tetragonal rutile tin dioxide, Os_Sn center, charge +1, spin 3/2, about D2h symmetry, nucleus: Os with 6 O at 1.96 to 1.98 Å, part of the defect and with the most spin by PBEsol on HSE06 geometries (remark: transition-metal guests' couplings missed their lab check; much of the isotropic part may be the PAW potential's error; the PAW potential made test molecules' isotropic parts too large; the orbital term is left out, and may be large; the isotropic part lacks core polarization) => isotropic hyperfine parameter a of ¹⁸⁹Os -172 MHz